Simulation summary

r2SCAN+U predicts that Li₇Fe₅O₁₂ in C2, monoclinic has a calculated minimum direct energy gap of 0.85 eV.
HSE06 gives RbMnScTe3 in Cmcm a calculated minimum direct energy gap of 1.89 eV and a calculated band gap with SOC of 1.72 eV.
r2SCAN+rVV10 predicts that Rb₂BaHg₂Se₄ in C2/m, monoclinic has a calculated minimum direct energy gap of 1.15 eV and a calculated band gap with SOC of 1.06 eV.
HSE06 gives K₃FeNp₂O₉ in P3̄m1, trigonal a calculated minimum direct energy gap of 3.27 eV.
HSE06 predicts that Ac₃MnGa₂O₉ in C2/m, monoclinic has a calculated minimum direct energy gap of 2.60 eV and a calculated band gap with SOC of 2.11 eV.
r2SCAN+rVV10 gives C₈H₈AgN₃O₃ in P1̄, triclinic a calculated minimum direct energy gap of 2.79 eV.
HSE06 gives SrY2RhO6 in P21/c a calculated minimum direct energy gap of 1.87 eV.
HSE06 predicts that KAuPuSe₃ in Cmcm, orthorhombic has a calculated minimum direct energy gap of 0.76 eV.
HSE06 gives C₅H₁₀F₂N₂ in C2/c, monoclinic a calculated minimum direct energy gap of 6.82 eV and a calculated band gap with SOC of 6.80 eV.
HSE06 predicts that ErPS in Pnma, orthorhombic (remark: 4f levels left out) has a calculated minimum direct energy gap of 0.68 eV.
HSE06 predicts that CuCr(NH₃)₄O₄ in C2/c, monoclinic has a calculated minimum direct energy gap of 3.42 eV.
r2SCAN+rVV10 predicts that C12H20S6 in I41/a has a calculated minimum direct energy gap of 3.74 eV.
HSE06 predicts that Sr2HoPaBi4 in P2/m (remark: 4f levels left out) has a calculated minimum direct energy gap of 0.42 eV.
HSE06 gives Cs2GeP2 in Ibam a calculated minimum direct energy gap of 2.39 eV and a calculated band gap with SOC of 1.91 eV.
r2SCAN+rVV10 predicts that C5H2F4N2 in P21/c has a calculated minimum direct energy gap of 4.08 eV.
r2SCAN+rVV10 gives Cs2YP2S7 in C2 a calculated minimum direct energy gap of 2.57 eV.